{"compound": "surface-fluorinated monoclinic HfO₂(001) bearing 7.6 bridging fluorine atoms per square nanometer", "system": "C atom (in C5HF6O2; bonded to 3 F and C; C-F 1.32 to 1.39 Å, C-C 1.55 Å) of reacted hexafluoroacetylacetone (enol) (split into C5HF6O2 (on Hf) and H (on O)), coverage 0.95 per nm²", "method": "PBEsol ΔSCF on r2SCAN+rVV10 geometries", "remark": "its lab check passed, but had no case like this; one of several forms of this termination; the surface is metastable, as it has a lower form; other products may be lower; less sure, as electrons probably drifted into a level that the hole pulls down", "core-level C 1s binding energy (from the vacuum level of the adsorbate-free surface, calibrated to one measured line) [eV]": 298.15}
{"compound": "monoclinic ZrO₂", "system": "native O interstitial adjacent to a Hf substitutional on Zr, charge -1, spin 1/2, about C1 symmetry, nucleus: O with 2 O at 2.04 to 2.33 Å and 3 Zr at 2.11 to 2.35 Å, part of the defect and with the most spin", "method": "HSE06 hybrid DFT", "remark": "this charge is never the stable one", "isotropic ¹⁷O hyperfine coupling a [MHz]": -56.3, "axial ¹⁷O hyperfine coupling b (A∥ = a + 2b) [MHz]": -97.3, "quadrupole coupling eQVzz/h of ¹⁷O [MHz]": -8.68, "field-gradient asymmetry η": 0.25, "net spin on the atom (in its Voronoi cell) [electrons]": 0.603, "net s spin on the atom (in its PAW sphere) [electrons]": 0.011}